DFT results

formula & symmetry & functional & remark & DOS near E_F (about ±0.2 eV) [states/eV per atom] \\
\hline
Eu2GeSnZn2 & P-6m2, no. 187 & DFT-PBEsol & doubtful & 1.311 \\